compound & space group & system & method & remark & result \\
\hline
parallel bilayer of PtSe2 on SnS2 in AbC CaB stacking & - & sites lettered from the bottom, anions in capitals, strained to a common lattice & rev-vdW-DF2 & not checked against measurements & electrostatic potential step (vacuum above minus below) -37.6 mV \\
gas-phase reaction YCp2F → YCp2 + F & - & - & ωB97M(2)//PBE0-D3(BJ) & not checked against measurements & bond dissociation enthalpy at 298 K 653.9 kJ/mol \\
bare TiSi2 (001) substrate (C54 phase) & - & - & r2SCAN ΔSCF on r2SCAN+rVV10 geometries & its lab check passed, but had no case like this; the thin slab distorts; the surface is metastable, as it has a lower form; its calibration, in a metal, may not carry over & core-level Ti 2p3/2 binding energy (interior line, in the bulk, from the Fermi level, calibrated to one measured line) 453.35 eV \\
gas-phase reaction SiMe3(OSiH3) → SiMe3 + OSiH3 & - & - & PBE0-D3(BJ) & - & Si-O distance to the leaving ligand in the reactant 1.653 Å; total Wiberg-Mayer bond order to the leaving ligand 0.76; relaxed force constant of the bond that breaks 424 N/m; Bader charge on the leaving ligand in the reactant -0.85 e; electronic dissociation energy to unrelaxed fragments 558 kJ/mol \\
α-cristobalite SiO2(101) with 4.9 single silanols per nm² & - & band of the O-C stretch of CH3 bonded to O (the 2nd highest in wavenumber of 3 such; one mode per cell) at the reacting site after the step O-H* + Hf(OMe)4 → O-Hf(OMe)3* + MeOH, 1.6 nm² cell & r2SCAN+rVV10 & not checked against measurements; the product may have lower forms & infrared intensity (per cell, field normal to the surface) 59 km/mol \\
isolated Ru adatom on 2 ML of pseudomorphic Ag on Mo(110) & - & - & transition-state theory on r2SCAN+rVV10 & not checked against measurements; the added element's arrangement is assumed & rate per path of hopping in the easiest direction (25 °C) 4.6e+06 s⁻¹; rate per path of hopping in the easiest direction (100 °C) 6.8e+07 s⁻¹; rate per path of hopping in the easiest direction (250 °C) 1.5e+09 s⁻¹; rate per path of hopping in the easiest direction (400 °C) 8.2e+09 s⁻¹ \\
CH3Cl on (010)-oriented ScSi with a mixed Sc/Si terminating layer (crystal axes chosen so that c < a < b) & - & - & optB88-vdW//rev-vdW-DF2 & the same calculation in rev-vdW-DF2 missed its lab check on binding energies; the program warned about an electronic state & harmonic free energy of adsorption at 10 Pa (200 °C) 0.39 eV; harmonic free energy of adsorption at 10 Pa (300 °C) 0.60 eV; harmonic free energy of adsorption at 10 Pa (400 °C) 0.81 eV \\
Ni(CH3N(CH3)CH2C(CH3)O)(dmap) adsorbed on Al/Ni-terminated NiAl(110) & - & dmap: 1-dimethylamino-2-propoxide & rev-vdW-DF2 & - & longest Ni-O bond length within the adsorbate 1.95 Å; longest C-O bond length within the adsorbate 1.49 Å; Ni-N bond length within the adsorbate 2.11 Å; longest C-N bond length within the adsorbate 1.49 Å \\
paired B_Al and O_N substituents at the 180° DW on (11-20) in wz-AlN & - & the armchair inversion boundary, charge +1, defect at (0.333, 0.667, 0) and (-0.333, 0.333, 0) of the non-polar parent's cell, one defect per 107 Å² of wall, wall moving held flat & HSE06 on r2SCAN+rVV10 geometries & not checked against measurements & barrier for the same area of wall without the defect 2.017 eV \\
an O vacancy near the interface of amorphous HfO2 on amorphous In3GaZn2O8 & - & 6.4 Å into the amorphous In3GaZn2O8 from interface 1 & HISS & one site in one model; shallow levels aren't counted; a lower structure may be missing & stable charge across the gap of amorphous In3GaZn2O8 2 e \\
diamond cubic Si & - & interstitial Zr atom, charge +1, spin 3/2, about Td symmetry, nucleus: Zr with 10 Si at 2.52 to 2.81 Å, part of the defect and with the most spin & hybrid DFT (HSE06) & - & net spin on the atom (in its Voronoi cell) 0.926 electrons; net s spin on the atom (in its PAW sphere) 0.051 electrons; net p spin on the atom (in its PAW sphere) -0.001 electrons; net d spin on the atom (in its PAW sphere) 0.554 electrons \\
GaAl7N8 & Cm & Al-site Ta, an ordered alloy, on the 4b site with 4 N neighbours at a mean 1.89 Å & DD-RSH-CAM & - & distance from the Ta atom to its nearest neighbour, N (charge +2) 1.93 Å; displacement of the Ta atom from the lattice site (charge +2) 0.05 Å; distance from the Ta atom to its nearest neighbour, N (charge +1) 1.94 Å; displacement of the Ta atom from the lattice site (charge +1) 0.16 Å; distance from the Ta atom to its nearest neighbour, N (charge 0) 2.03 Å; displacement of the Ta atom from the lattice site (charge 0) 0.28 Å \\
gas-phase negative ion formation via e⁻ + BrO2 → BrO + O⁻ & - & - & ωB97M-V//ωB97X-D3(BJ) & not checked against measurements & thermochemical threshold energy at 0 K 0.43 eV \\
HF2⁻-induced splitting of Ga(OH)2(H2O)-OGa(OH)2(H2O) (Ga2O3 model cluster) at its Ga–O bond under aqueous conditions & - & 3 further explicit waters, etchant at 1 mol/L, a path on which the metal first binds the new group & ωB97M-V/SMD//B3LYP-D4 & this method missed its lab check; includes the metal's uptake of water; the metal may hold too few waters; forms with a further bridge, which can be much lower, were left out & Gibbs energy of the reactant complex relative to the separated reactants (25 °C) 10.4 kJ/mol; Gibbs energy of the first intermediate relative to the separated reactants (with the bond whole and a new group other than water on the metal, 25 °C) -9.8 kJ/mol; Gibbs energy of the second intermediate relative to the separated reactants (with the bond whole and a new group other than water on the metal, 25 °C) -37.8 kJ/mol; Gibbs energy of the product complex relative to the separated reactants (25 °C) -16.3 kJ/mol \\
Al2Lu & Fd-3m & Al self-interstitial & r2SCAN + dilute-defect thermodynamics & not checked against measurements; a host atom left its site as it relaxed & effective formation energy at low temperature (stoichiometric crystal) 4.04 eV \\
alpha-Ge & - & substitutional Al, in its lowest form at each charge & hybrid DFT (HSE06) & - & relaxation volume (charge -1, Fermi level at the valence band top) 2.7 Å³; relaxation volume (charge -1, Fermi level at the conduction band bottom) -5.4 Å³; slope of the formation energy with tensile biaxial strain in the (001) plane (charge -1, Fermi level at the valence band top) -16 meV/%; slope of the formation energy with tensile strain under uniaxial stress along [110] (charge -1, Fermi level at the valence band top) -8 meV/% \\
interstitial H near the interface of amorphous Al2O3 on amorphous InGaZnO4 & - & 0.1 Å into the amorphous Al2O3 from interface 2, bonded to 1 O at charge +1, bonded to 1 Ga at charge -1 & DFT (r2SCAN) & one site in one model; shallow levels aren't counted; its depth differs with its charge & stable charge across the gap of amorphous InGaZnO4 1 e \\
ScAl7N8 & Cm & Al-site La, an ordered alloy, on the 2a site with 4 N neighbours at a mean 1.91 Å & hybrid DFT (HSE06) & - & highest stable charge 1 e \\
gaseous NiF(acac) & - & name: (acetylacetonato)fluoronickel & ωB97X-D3(BJ) & - & zero-point energy 3.143 eV \\
a 2-atom Ni cluster on monolayer 1T-HfS2 & - & lowest form found, unreacted with the surface & HSE06+D3(BJ)//r2SCAN+rVV10 & the same calculation in r2SCAN+rVV10 missed its lab check & binding energy per atom against isolated adatoms (positive if bound) -0.44 eV; energy to detach one atom as an isolated adatom -0.88 eV; binding energy per atom against free atoms (positive if bound) 2.91 eV \\
gas-phase reaction HfEt(NMe2)3 → HfH(NMe2)3 + C2H4 & - & - & PBE0-D3(BJ) & not checked against measurements & reaction enthalpy at 298 K 128.7 kJ/mol; reaction entropy at 298 K and 1 bar 142 J/(mol K) \\
disordered RuO2/Ru(0001) with 3.8 OH nm⁻², a stand-in for ruthenium's native oxide & - & reaction OH* + Hacac → acac* + H2O (Hacac = acetylacetone (enol)), 1.57 nm² cell, gas at 10 Pa & transition-state theory on rev-vdW-DF2//r2SCAN+rVV10 & this method missed its lab check on sticking probabilities; an unconfirmed saddle; its electronic state is in doubt; one patch of a glass that a learned potential made; with estimated vibrations & log10 of the net rate per site in s⁻¹, ignoring competing reactions (150 °C) 1.0; log10 of the net rate per site in s⁻¹, ignoring competing reactions (250 °C) 0.5; log10 of the net rate per site in s⁻¹, ignoring competing reactions (350 °C) 0.1; log10 of the net rate per site in s⁻¹, ignoring competing reactions (450 °C) -0.1 \\
free pair of neutral arsenic and lanthanum atoms & - & lowest electronic state found, relative to the separate atoms & scalar-relativistic ωB97M-V & not checked against measurements & interaction energy (0.7 Å apart) 882.7 eV; interaction energy (0.8 Å apart) 530.5 eV; interaction energy (0.9 Å apart) 330.0 eV; interaction energy (1 Å apart) 214.7 eV; interaction energy (1.1 Å apart) 143.9 eV; interaction energy (1.2 Å apart) 97.37 eV \\
isolated AlN(0001) slab of 3 cation planes built from the P6_3mc wurtzite phase & - & 2×2 cell, with 3 × (OH⁻ added on the positive face and H⁺ added on the negative face) per 33 Å² cell & r2SCAN on r2SCAN+rVV10 geometries & not checked against measurements; rough, as the bare film leaves this phase & energy change from the bare film (per pair of charges put on the faces, taking up H2O, negative if favorable) -2.845 eV \\
bare α-MoO3(010) & - & ligand transfer O* + COF2 → O-COF* + F*, which hands F to a top Mo atom (originally bonded to 6 O), 1.29 nm² cell & transition-state theory on r2SCAN+rVV10 & not checked against measurements; the slab may be too thin & log10 of the rate of crossing the barrier in s⁻¹ (from the gas at 1 Torr, per free site, 150 °C) -13.7; log10 of the rate of crossing the barrier in s⁻¹ (from the gas at 1 Torr, per free site, 250 °C) -10.8; log10 of the rate of crossing the barrier in s⁻¹ (from the gas at 1 Torr, per free site, 350 °C) -8.9; log10 of the rate constant of crossing the barrier in s⁻¹ (from the adsorbed state, 150 °C) -6.1; log10 of the rate constant of crossing the barrier in s⁻¹ (from the adsorbed state, 250 °C) -2.8; log10 of the rate constant of crossing the barrier in s⁻¹ (from the adsorbed state, 350 °C) -0.5 \\
CH3O* adlayer on Mo–Si-terminated tetragonal MoSi2(110) & - & 1.25 nm² cell & RPBE//rev-vdW-DF2 & not checked against measurements; the surface itself rearranges & mean formation energy per adsorbate (9.6 per nm², against CH4(g), H2O(g) and H2(g)) 1.52 eV \\
clean ruthenium (0001) surface & - & reaction Hf(NMe2)4 → C8H23HfN4* + H* (by C-H scission; Hf(NMe2)4 = tetrakis(dimethylamido)hafnium) at a full inhibitor layer of bis(dimethylamino)dimethylsilane (bound by SiMe2(NMe2)2 → SiC6H17N2* + ½ H2; 1.9 per nm²), less one molecule per cell,, 1.57 nm² cell, gas at 10 Pa & transition-state theory on r2SCAN+rVV10 & not checked against measurements; an unconfirmed saddle; assumes that the H is carried off; with estimated vibrations & log10 of the net rate per site in s⁻¹, ignoring competing reactions (150 °C) 3.5; log10 of the net rate per site in s⁻¹, ignoring competing reactions (250 °C) 1.6; log10 of the net rate per site in s⁻¹, ignoring competing reactions (350 °C) 0.3 \\
Pt(111) with adsorbed SiH2 & - & - & rev-vdW-DF2 & - & shortest bond from adsorbate Si to surface Pt 2.33 Å; Si-H bond length within the adsorbate 1.50 Å \\
MgAl2O4 with an amorphous structure & - & reaction Al-O + H2O → Al-OH + H-O of one molecule with one Al-O bond, at one 1.78 Å bond picked as typical, with the attacked Al bonded to 4 O, and the leaving O to 3 Al at angles of 112° and 117° to the bond & r2SCAN+rVV10 & barely checked against measurements; a learned potential made the glass; other bonds change too; probably about 0.2 eV too low, to judge by coupled cluster on molecules; the search is unsure in glasses with a metal; the attacked bond doesn't fully break; a higher saddle may lie on the way & transition-state energy (relative to the free gas and the empty glass) 1.35 eV \\
MoO2Cl2 on the chlorinated (-111) surface of monoclinic HfO2, carrying 2.3 terminal and 6.9 bridging Cl per nm² & - & coverage 0.76 per nm², intact & r2SCAN+rVV10 & not checked against measurements & adsorption energy (negative if bound) -0.48 eV \\
free pair of neutral niobium and cesium atoms & - & lowest electronic state found, the interaction energy over the bare nuclei's repulsion & scalar-relativistic r2SCAN & not checked against measurements & screening function (2.4 Å apart) 8.04e-06; screening function (2.6 Å apart) -5.07e-05; screening function (2.8 Å apart) -8.09e-05 \\
amorphous InGaZnO4 (cooled at 3 K/ps) & - & O atom (bonded to 2 In and 1 Zn; 3.16 Å from the defect) at interstitial H (charge -1; as a hydroxyl; nearest metals Ga at 2.5 Å, Zn at 2.5 Å, In at 2.6 Å, In at 2.6 Å and Zn at 3.3 Å) & HSE06 on r2SCAN geometries & such values missed their lab check; a learned potential made the glass; it may ionize in a larger cell; metals trap two of the electrons, and in HSE06 such forms are almost never as stable as charge +1 & quadrupole coupling C_Q of ¹⁷O 4.35 MHz \\